Computed values

formula, space group, case, theory, density of states N(E) averaged over approximately E_F ± 0.4 eV [states/eV per atom]
V4ZnC2S, "P-6m2, No. 187", "neutral vacant Zn site (Va_Zn), 32-atom supercell", BEEF-vdW, 0.721